Calculations on O on As's site next to Si on Ga's site in zinc-blende GaAs (space group F-43m) (charge -1, spin 1/2, about Cs symmetry, nucleus: As with 4 Ga at 2.43 to 2.53 Å, 2.53 Å from the atom with the most spin, mean of 2 alike) with HSE06 (remark: this charge is never the stable one) yield a quadrupole coupling eQVzz/h of ⁷⁵As of -38.8 MHz, a field-gradient asymmetry η of 0.23, a net spin on the atom (in its Voronoi cell) of 0.040 electrons, a net s spin on the atom (in its PAW sphere) of 0.005 electrons, a net p spin on the atom (in its PAW sphere) of 0.014 electrons and a net d spin on the atom (in its PAW sphere) of 0.001 electrons.
With HSE06, we obtain for the As_{Ge}-As_{Ge} complex in rutile GeO2 (space group P42/mnm) (charge +1, spin 1/2, about C2v symmetry, nucleus: As with 6 O at 1.81 to 1.87 Å, part of the defect, 2.95 Å from the atom with the most spin) (remark: this charge is never the stable one) a quadrupole coupling eQVzz/h of ⁷⁵As of 42.0 MHz, a field-gradient asymmetry η of 0.60, a net spin on the atom (in its Voronoi cell) of 0.016 electrons, a net s spin on the atom (in its PAW sphere) of 0.014 electrons, a net p spin on the atom (in its PAW sphere) of -0.001 electrons and a net d spin on the atom (in its PAW sphere) of 0.003 electrons.